Computed values

Q: What does vdW-DF2 give for a (010)-oriented LaBa3S4 surface [P2/c] (8.7 Å thick film) (remark: doubtful: it includes the strain energy of another functional's geometry)?
A: The specific surface energy is 0.79 J m-2.

Task: estimate the HSE result for the point defect Sc_Ga^{×} in Ga2Cu4ZrSc [P-6m2] (32-atom supercell, elemental reference states) (remark: doubtful: it includes the strain energy of another functional's geometry).
Answer: energy of formation 1.54 eV

Task: estimate the GGA-PBEsol result for Sn substituting for Ga (site 3 of 3) in InGaP2 [P-4m2] (1 in 8).
Answer: ΔE_sub 1.42 eV

Task: estimate the r²SCAN result for a (001)-oriented AgCsSe4 surface [P212121] (13.9 Å thick film).
Answer: specific surface energy 0.13 J m-2

Q: What does OFR2 give for PdZrTe4 [P-3m1]?
A: The DOS near EF (about ±0.4 eV) is 0.408 states/eV per atom.

Task: estimate the SevenNet-0 (machine-learned potential) result for the (11-20) surface of AlB2 (aluminum diboride) [P6/mmm] (6.0 Å thick film).
Answer: specific surface energy 1.42 J m-2

Task: estimate the r2SCAN+rVV10 result for the point defect Co_Ir (site 2 of 4) in monoclinic barium iridate [C2/m] (1/6 substitution) (remark: doubtful: it includes the strain energy of another functional's geometry).
Answer: ΔE_sub -1.68 eV

Q: What does MACE-MPA-0 (machine-learned potential) give for Ru2LiNaO4 [Fdd2]?
A: The formation enthalpy is -1.15 eV per atom.

Task: estimate the HSE result for the point defect Hg_Zn in ZnBeSi2As4 [I-4] (1/4 substitution).
Answer: calculated widest gap in the density of states around EF 1.740 eV and calculated energy gap between occupied and unoccupied states 1.740 eV

Task: estimate the HSE result for a (11-20)-oriented RhTi2C surface [R-3m] (7.4 Å thick film).
Answer: calculated bandgap energy 0.00 eV

Task: estimate the GGA-PBEsol result for a (100)-oriented GaIn4P3As2 surface [Imm2] (4.1 Å thick film).
Answer: specific surface energy 0.52 J m-2

Q: What does r²SCAN give for Sc4Si3 [I-43d]?
A: The lattice constant a is 8.189 angstrom.

Task: estimate the HSE result for the point defect V_In^{×} (site 2 of 2) in In3PtTi12 [P4/mmm] (32-atom supercell, elemental reference states) (remark: doubtful: it includes the strain energy of another functional's geometry).
Answer: energy of formation 3.82 eV

Q: What does GGA-PBEsol give for the point defect Hg_Al in SnAlMg4 [P4/mmm] (1/4 substitution)?
A: The ΔE_sub is -1.05 eV.

Q: What does HSE give for Cd substituting for Ga in Mg2PtGaO6 [R3] (1 in 4)?
A: The DOS near EF (about ±0.4 eV) is 0.251 states/eV per atom.

Q: What does r2SCAN+rVV10 give for NiTi3 [Imm2]?
A: The DOS near EF (about ±0.4 eV) is 1.078 states/eV per atom.